polar orthorhombic hafnium oxide in #29, Al-H pair (Al_Hf–H_i) by PBE0 => binding energy E_b (energy released on pairing) for (Al_Hf-H_i)^{1+} formed from Al_Hf^{0} + H_i^{1+} 0.30 eV, binding energy E_b (energy released on pairing) for (Al_Hf-H_i)^{0} formed from Al_Hf^{1-} + H_i^{1+} 0.83 eV, binding energy E_b (energy released on pairing) for (Al_Hf-H_i)^{2-} formed from Al_Hf^{1-} + H_i^{1-} -0.02 eV